crystal; symmetry; system; theory; remark; result
TaGe; P213; -; r2SCAN; -; enthalpy of formation -0.31 eV/atom
Nb3Mo3GaGe; R3, #146; -; PET-OMAD-S (machine-learned potential); -; enthalpy of formation -0.26 eV/atom
Ni3Au4; I4/mmm, #139; spins antiparallel between neighbouring (100) planes; PBEsol; -; magnetic moment per atom 0.00 Bohr magnetons per atom
Mg3CdHf4Au6; Pm, #6; -; PBEsol; -; computed bandgap 0.00 eV
MnFe3Co; I4mm, #107; -; SevenNet-l3i5 (machine-learned potential); doubtful: it relaxed to a cell whose proportions differ from the given one's by over 8%; mean atomic volume 11.6 A^3/atom
MgCr5S8; F-43m; -; MACE-MPA-0 (machine-learned potential); -; "Hill shear modulus 25.04 GPa; E_VRH 67.84 GPa; C11 101.8 GPa; C12 65.70 GPa; C44 31.19 GPa; Hill-averaged Poisson ratio 0.354"
Li2MnZrSe4; P2/m, #10; spin-unpolarized; r2SCAN; -; mean atomic volume 18.8 A^3/atom
UFe5Si3; P4/mmm, #123; -; PBEsol; doubtful; enthalpy of formation -0.49 eV/atom
NbW3Se7Te; P3m1, #156; +3% axial strain along [1-100] at fixed cross-section; HSE06+D3(BJ); -; "N(E) within ~0.4 eV of EF 0.197 states/eV per atom; strain energy per atom 9.570 meV/atom; σ_uniaxial (tensile > 0) 5.354 GPa"
ScHfAu4Si2; Amm2, #38; under biaxial strain of -2.4% in the (001) plane; r2SCAN+SOC; -; N(E) within ~0.2 eV of EF 0.253 states/eV per atom
MoCoPt2; Pmm2, #25; up-down-up-down spin configuration; r2SCAN; doubtful; ΔE with respect to the parallel-spin start 30.21 meV per Co atom
Ga5Al3N6As2; Cm; -; r2SCAN; -; mean atomic volume 13.4 A^3/atom